Compound & Symmetry & System & Theory & me* (G0W0, lightest direction) [m_e] & G₀W₀ conduction-band effective mass in the heavy-mass direction [m_e] & Assured electron density-of-states effective mass (G0W0) [m_e] & G0W0 Fermi surface complexity factor for electrons & Assured Nv*K* for electrons from one-shot GW \\
\hline
stannite Ag2CdGeSe4 & - & start: HSE06, carriers: electrons & G0W0@HSE06 & 0.11 & 0.12 & 0.11 & 0.9 & 0.9 \\
InSiSe3 & P-31m & start: r²SCAN, carriers: electrons & G0W0@r²SCAN & 0.15 & 0.16 & 0.14 & 1 & 1 \\